{"formula": "tetragonal BeMoTi4Te2", "sg": "I4/mcm, No. 140", "xc": "r²SCAN", "calculated E_g [eV]": 0.0}
{"formula": "orthorhombic Mo2AuS4Br", "sg": "Pmm2, No. 25", "xc": "r²SCAN", "calculated direct gap E_g^dir [eV]": 1.73}
{"formula": "orthorhombic YOCl (yttrium oxychloride)", "sg": "Pmmn, No. 59", "xc": "optB86b-vdW", "net magnetization [μ_B/atom]": 0.0}
{"formula": "orthorhombic NaO3 (sodium ozonide)", "sg": "Imm2, No. 44", "xc": "HSE06", "net magnetization [μ_B/atom]": 0.0}
{"formula": "cubic ZnTl2Br4", "sg": "Fd-3m, No. 227", "xc": "r2SCAN+rVV10", "volume [Å³/atom]": 34}
{"formula": "tetragonal K2SnBr6 (potassium hexabromostannate)", "sg": "P4/mnc, No. 128", "xc": "HSE06", "calculated E_g [eV]": 2.6}
{"formula": "triclinic NbTe2Br6", "sg": "P-1, No. 2", "xc": "HSE06", "calculated E_g [eV]": 1.4}
{"formula": "hexagonal FeLa2KO4", "sg": "P-6m2, No. 187", "xc": "r2SCAN+U", "volumetric mass density [g/cm^3]": 4.88, "decomposition energy ΔE_d (compound minus competing phases) [meV/atom]": 123}
{"formula": "hexagonal La5As3Te", "sg": "P6_3/mcm, No. 193", "xc": "r²SCAN", "largest atomic magnetic moment [μ_B]": 0.37, "saturation magnetic polarisation J_s [T]": 0.11, "abs(P(E_F)) [%]": 32, "energy gain of the FM state over the most stable alternative spin configuration [meV per magnetic atom]": 25}
{"formula": "monoclinic LuCs3F6", "sg": "P2_1/c, No. 14", "xc": "r²SCAN", "calculated E_g [eV]": 6.0}
{"formula": "Tl3AsTe3", "sg": "R3m", "xc": "HSE06", "calculated direct gap E_g^dir [eV]": 0.73}
{"formula": "Ni7Pd", "sg": "P4/mmm", "xc": "r²SCAN", "volume [Å³/atom]": 11}
{"formula": "trigonal Rh6Os3Hf7Mg2", "sg": "P-3m1, No. 164", "xc": "PBE", "volume [Å³/atom]": 17}
{"formula": "monoclinic NaGeBr3", "sg": "Cc, No. 9", "xc": "r2SCAN+rVV10", "shear modulus G [GPa]": 6, "Young's modulus of elasticity [GPa]": 15}
{"formula": "orthorhombic V3O5 (trivanadium pentoxide)", "sg": "Cmc2_1, No. 36", "xc": "r2SCAN+U", "formation enthalpy [eV/atom]": -2.5, "experimental value": "V3O5 (P2/c): formation enthalpy = -1933 kJ/mol, or -2.5043 eV/atom (298 K)"}
{"formula": "orthorhombic ThBr2F2", "sg": "Cmcm, No. 63", "xc": "r2SCAN+rVV10", "formation enthalpy [eV/atom]": -3.2}